Computed values

| Crystal | Functional | Remark | Minimum energy thermochemically required for the reaction at 0 K [eV] |
|---|---|---|---|
| the gas-phase ion-pair formation e⁻ + Mo(NtBu)H2 → MoH2⁻ + NtBu⁺ (rearranged) + e⁻ | B2GP-PLYP-D3(BJ)//ωB97X-D3(BJ) | not checked against measurements | 9.87 |